Simulation summary

We ran ωB97M-V//r²SCAN+rVV10 on methoxo(methyl)bis(methylcyclopentadienyl)hafnium adsorbed on a-Ta2O5 with a surface OH coverage of 4.7 per nm² (A = 1.27 nm² per cell) (remark: not checked against measurements; one patch of a glass that a learned potential made; the adsorbed molecule has a nearly broken bond; the slab has a lower form) and found that its molecular ΔE_ads (negative for binding) is -2.14 eV. When vacancy–substitutional complex V_S–Cr_W in a freestanding 2H-WS2 sheet is calculated with HSE06 (remark: the spin is unsure; such sites, shapes and spins missed their lab check), the overall spin moment when the charge is 0 is 2 μB. When the reaction Al* + F* + H(Me2amd)(g) → Al(Me2amd)* + HF(g) (Me2amd = N,N'-dimethylacetamidinate) at a top Al atom (originally bonded to 5 F) on amorphous-phase AlF3 (surface area of 1.39 nm² per cell) is calculated with rev-vdW-DF2//r²SCAN+rVV10 (remark: not checked against measurements; one site of one small amorphous model), the reaction energy for uptake of the ligand is 0.01 eV. We ran r²SCAN on a Zn atom (bonded to 4 O; 3.45 Å from the defect) at interstitial H (charge +1; as a hydroxyl; nearest metals In at 2.4 Å, Ga at 2.5 Å, Ga at 2.6 Å, Ga at 2.8 Å and Ga at 3.0 Å) in a-InGaZnO (In:Ga:Zn = 1:4:1) (remark: not checked against measurements; a learned potential made the glass; without the cell's charged background, about 0.2 eV higher per unit of positive charge; with the core hole its sign may differ) and found that its ΔE_B(Zn 1s, initial state) with respect to the pristine-film Zn average is -0.18 eV and its defect-induced initial-state shift in the Zn 1s binding energy of the same atom is 0.13 eV. We ran transition-state theory on HSE06-D3(BJ)//r²SCAN+rVV10 on bis(ethylcyclopentadienyl)ruthenium adsorbed on a full inhibitor layer of 1,2,4-triazole (bound by triazole + OH* → C2H2N3* + H2O; 3.4 per nm²) on a-SiO2 with a surface OH coverage of 4.1 per nm² (1.45 nm² surface unit cell, gas-phase pressure of 10 Pa) (remark: not checked against measurements; one patch of a glass that a learned potential made; the slab has a lower form; with estimated vibrations) and found that its log10 of the equilibrium fractional coverage by the intact molecule at 250 °C, ignoring reactions is -7.2. When a Zn atom (bonded to 4 O; 3.27 Å from the defect) at an O vacancy (charge +2; the missing O was bonded to 1 Ga and 2 Zn; nearest metals Ga at 2.0 Å, Ga at 3.0 Å, Zn at 3.0 Å, Zn at 3.0 Å and Ga at 3.1 Å) in amorphous InGaZnO4 (cooled at 270 K/ps) is calculated with LAK on r²SCAN geometries (remark: such values missed their lab check; a learned potential made the glass; includes a lasting rearrangement of the glass), the nuclear quadrupole coupling constant C_Q of ⁶⁷Zn is 24.7 MHz. When the recoil ejection of Br from the surface of H/Si(100)-(2×1) (1 H per dimer atom, then H → Br at 6.8 nm⁻²) (bromine at the very top of the slab, attached through 1 Br–Si bond, recoiling perpendicularly outward, 0 K, 1.18 nm² cell) is calculated with r²SCAN molecular dynamics (remark: this method missed its lab check on differences between elements' cohesive energies), the energy threshold for recoil-induced ejection (E_thr) is 4.76 eV and the recoil-threshold to frozen-atom-removal energy ratio is 1.35. When CCHCO(a) → CHC(a) + CO(a) on the rhodium (211) surface is calculated with optB88-vdW//rev-vdW-DF2 (remark: not checked against measurements), the reaction energy E_rxn, non-interacting separate adsorbates is -1.06 eV. When RuCp adsorbed on Ru(0001) precovered with 3.9 O per nm² (in-plane cell area 1.02 nm²) is calculated with RPBE//rev-vdW-DF2 (remark: the same calculation in rev-vdW-DF2 missed its lab check on clean surfaces), the formation energy w.r.t. Ru(s) + CH4(g) + H2(g) is 6.69 eV and the ΔE_ads relative to the clean surface (positive = weaker adsorption) is 0.53 eV. We ran LDA on r²SCAN+rVV10 geometries on a free-standing (110) film of 8 cation layers cut from monoclinic (P21/c) HfO2 (with 2 H2O taken up on each face per 38 Å² cell) (remark: the same calculation in r2SCAN+rVV10 missed its lab check) and found that its specific surface energy (mean of both faces, relative to the crystal and free H2O at 0 K) is 0.04 J/m2 and its energy of adsorption on the initially bare film, per H2O (negative when energetically favoured) is -1.986 eV. We ran LAK ΔSCF on r²SCAN geometries on an O atom (neighbours In at 2.06 Å (which has 5 O), In at 2.09 Å (5 O), In at 2.11 Å (5 O)) in amorphous In-Ga-Zn oxide (In:Ga:Zn = 4:1:1) (defect-free, quenched sample 1) (remark: not checked against measurements; a learned potential made the glass) and found that its ΔE_B(O 1s) with respect to the pristine-film O average is -0.47 eV. When gaseous CClBr2 (name: dibromochloromethyl radical) is calculated with r²SCAN-D4//ωB97X-D3(BJ) (remark: not checked against measurements), the ionisation energy (vertical) is 8.20 eV, the vertical electron affinity is 0.73 eV, the EA (adiabatic) is 2.16 eV and the vertical electron detachment energy of the anion is 3.09 eV.